Computed values

At the r2SCAN level, ZrGa/Ge(110) shows an interface energy of 0.04 J/m2. At the HSE06+SOC level, the junction between AlₓGa₁₋ₓAs (x = 0.125) and InₓAl₁₋ₓP (x = 0.6875), pseudomorphic on GaAs(001) shows a conduction band offset of the second layer with respect to the first layer of 0.214 eV, a valence band offset of the first layer with respect to the second layer of 0.483 eV, a theoretical band gap E_g of the first layer of 1.439 eV and a theoretical band gap E_g of the second layer of 2.137 eV. According to r2SCAN+rVV10, Sr(111) on GaN(11−20) (wurtzite structure) has a metal–substrate distance of 1.94 angstrom. At the r2SCAN+rVV10 level, Ir(001) bonded to MoN(101̄0) shows a metal–substrate distance of 1.66 angstrom. According to a dielectric-dependent hybrid+SOC, the junction between SrHfO₃ and PbZrₓHf₁₋ₓO₃ (x = 0.75), pseudomorphic on PbZr₀.₇₅Hf₀.₂₅O₃(001) (remark: this method failed a lab check: barrier for electrons) has a conduction band offset of the second layer with respect to the first layer of -1.653 eV. At the r2SCAN+rVV10 with HSE06 band edges level, Ru(0001) bonded to SrO(001) shows an n-type Schottky barrier of 3.00 eV. According to r2SCAN, Hf5Ge3 on InGaAs2(001) has an interface energy of 0.28 J/m2. According to r2SCAN+rVV10, Pm-3m YPt3(110) on Pmc21 AlInN2(100) [wurtzite (11-20)] (remark: this method failed a lab check: work of separation) has an ideal work of separation of 2.63 J/m2. According to HSE06+SOC, the junction between InₓGa₁₋ₓAs (x = 0.3125) and AlₓGa₁₋ₓAs (x = 0.6875), pseudomorphic on In₀.₆₈₇₅Ga₀.₃₁₂₅P(001) has a conduction band offset of the second layer with respect to the first layer of 0.631 eV, a valence band offset of the first layer with respect to the second layer of 0.379 eV, a theoretical band gap E_g of the first layer of 0.822 eV and a theoretical band gap E_g of the second layer of 1.833 eV. According to r2SCAN+rVV10 with HSE06 band edges, Fm-3m ZrB12(110) on Fd-3m Lu2Ti2O7(110) (remark: this method failed a lab check: a barrier's change between two metals on one substrate) has an n-type Schottky barrier of 0.43 eV and a p-type Schottky barrier of 3.84 eV. According to r2SCAN+rVV10, Pm-3m CuAu3(110) on C2/m Ta2Te3(20-1) has an ideal work of separation of 0.99 J/m2, a shortest nearest-neighbour distance across the interface of 2.67 angstrom and a junction contact potential of 0.08 eV. At the r2SCAN+rVV10 level, the TaN(101̄1) (P6̄m2)/Bi₂Al₄O₉(010) interface (remark: this method failed a lab check: work of separation) shows an ideal work of separation of 3.05 J/m2. According to r2SCAN, amorphous SiO₂/largely crystalline HfO₂ with a layer of Lu-Ba oxide containing 75% Lu and 25% Ba (remark: a learned potential made the glass) has a V_th shift of -0.548 V, a change in thickness on adding the layer of 2.618 angstrom and an energy per cation relative to the crystalline oxide of -0.322 eV. According to r2SCAN+rVV10 with HSE06 band edges, W(110) on Li3PO4(010) (lithiophosphate structure) has an n-type Schottky barrier of 3.85 eV. At the r2SCAN with HSE06 band edges level, Ti₅Si₃/H-terminated diamond(110) (remark: this method failed its lab check) shows an n-type Schottky barrier of 4.93 eV and a p-type Schottky barrier of 0.37 eV. According to r2SCAN, Nb₃Sb/AlGaSb₂(110) has an interface energy of 0.97 J/m2.